Computed values

When Mg4Ni5Sn6 (R3m) is calculated with r²SCAN, the real part ε_1 of the complex permittivity for 633 nm light is -3.3 and the ε″(633 nm) is 13.